DFT results

[DFT (LDA)] Ag2Ti2HfS6 (P-31m), S_Ag^{×}, simulation box of 33 atoms: density of states within about 0.4 eV of the Fermi level = 0.496 states/eV per atom
[MACE-MPA-0 (machine-learned potential)] Cs3Bi3S3TeSe2 (Cm): formation energy = -0.75 eV per atom
[DFT-PBEsol] Hf4Ir3RhAs4 (P-43m): shear modulus (Hill average) = 62.62 GPa, Young's modulus (Hill average) = 167.9 GPa, highest zone-centre vibration of the computed cell = 217.2 cm⁻¹, energy of mixing from HfRhAs and HfIrAs in the F-43m structure = 0.495 meV/atom, Poisson's ratio (Hill average) = 0.340, longitudinal speed of sound in a polycrystal = 4.516 km/s
[r2SCAN+D3(BJ)] Ba4Te3SeS4 (Cm) (remark: doubtful: the cell and its end members may not have kept one structure): energy of mixing from BaSeS and BaTeS in the Cmcm structure = 2.114 meV/atom
[DFT-HSE06] Ga5Al2Sb7 (I-4m2), Sn_Sb (site 4 of 4), 14.3% Sn doping: calculated gap between filled and empty levels = 0.000 eV
[HISS] Ta2RuNiSi2 (R3m), (11-20)-oriented surface, film 6.1 angstroms in thickness: calculated band gap = 0.00 eV
[r2SCAN+D3(BJ)] GeRhTe3 (R-3), 2D form, 2-layer-thick film: ionization potential = 5.10 eV
[DFT-PBEsol] Ga2Ti2O7 (P2_1/c), Zn_Ga, substitution level 1/8 (remark: doubtful): net spin moment of the cell = 0.335 μB, largest spin moment on one atom = 0.096 μB
[HSE03+SOC] KRhTe2 (P-3m1): calculated smallest direct gap = 1.180 eV, hole mass (harmonic mean over directions) = 0.385 m_e
[DFT-PBEsol] Pt2Sn3 (R-3c), Pb_Sn, substitution level 1/18: density of states within about 0.4 eV of the Fermi level = 0.424 states/eV per atom
[DFT-HSE06] Fe2Co3Ir7 (Cmmm): formation energy = -0.12 eV per atom
[DFT-r2SCAN] SrGa6 (P4/nbm), (101)-oriented surface, film 4.8 angstroms in thickness (remark: doubtful: the cells may differ in a second way, such as a distortion that only some of them made, so their differences needn't come from the stated change): work function = 3.30 eV
[DFT-PBEsol] Hf2Cu2Ga (P4/mbm), neutral Cu interstitial, 30-atom cell, from the pure elements: formation energy = 0.69 eV
[HISS] TaAu, (101) slab, thickness ≈ 12 Å, indexed as {111} in the underlying cubic cell, Zr substituted for the outermost Ta: density of states within about 0.2 eV of the Fermi level = 0.519 states/eV per atom
[r2SCAN+D3(BJ)] La8AuZn2 (C2/m): calculated band gap = 0.00 eV
[DFT-HSE06] UCu2P2 (P-3m1), (11-20)-oriented surface, film 3.8 angstroms in thickness (remark: doubtful): electron affinity = 3.23 eV
[r2SCAN+D3(BJ)] Ag2ZnF5 (Cmcm), (001) surface, 15.9 Å film: work function = 7.02 eV
[optB88-vdW] La2P2SeS (Pnma) (remark: doubtful: it includes the strain energy of another functional's geometry): energy of mixing from LaPS and LaPSe in the Pnma structure = 18.52 meV/atom
[DFT-PBEsol] Y6FeSn2 (P-62m), (10-10) surface, 7.0 Å film: work function = 3.23 eV
[BLYP] MgHfZrZn (P4mm), (110)-oriented surface, film 6.5 angstroms in thickness (remark: doubtful: it includes the strain energy of another functional's geometry): surface energy = 1.23 J/m²
[DFT (LDA)] InGa5Te4S2 (Cm), 2D form, 2-layer-thick film (remark: doubtful): ionization potential = 5.51 eV
[DFT-HSE06] ScIrO4 (P2_1/c), (001)-oriented surface, film 7.0 angstroms in thickness: calculated smallest direct gap = 0.565 eV
[HISS] boron monoselenide (R3m), 2D form, 1 ML: calculated smallest direct gap = 4.791 eV, hole mass (harmonic mean over directions) = 0.207 m_e
[DFT-HSE06] CmSe2 (P4/nmm), As_Se (8-fold site), substitution level 1/16: largest spin moment on one atom = 6.823 μB
[DFT-r2SCAN] TiNbC2 (P4/mmm), B_i^{×}, simulation box of 32 atoms: density of states within about 0.4 eV of the Fermi level = 0.314 states/eV per atom
[PET-MAD-S 1.6 (machine-learned potential)] TiV2Si6 (C222), Vac_V^{×}, vs. pure elements, 36 atoms/cell: formation energy = 3.82 eV
[DFT-PBEsol] CsScGeBr6 (P312): bulk modulus = 14 GPa
[HISS] SrTiSn3 (P6_3/mmc), (11-20)-oriented surface, film 13.8 angstroms in thickness (remark: doubtful: it includes the strain energy of another functional's geometry): surface energy = 1.07 J/m²
[DFT-PBEsol] Bi2Ge3O9 (P63/m), Mn substituting for Bi, 1 in 4: net spin moment of the cell = 4 μB, largest spin moment on one atom = 3.149 μB
[DFT-r2SCAN] FrNaH2 (P4/nmm), neutral Na vacancy, 32-atom cell (remark: doubtful: the cell's symmetry or starting geometry may have kept it from a lower structure): net spin moment of the cell = 0.999 μB, largest spin moment on one atom = 0.107 μB
[DFT-PBEsol] Ta3Mo4Cr (P4/mmm), (110) surface, 11.1 Å film: density of states within about 0.2 eV of the Fermi level = 0.762 states/eV per atom
[rVV10] CuIrS2 (P21/m), Pt substituting for Ir, 1 in 8: calculated widest gap near the Fermi level = 0.327 eV, calculated gap between filled and empty levels = 0.000 eV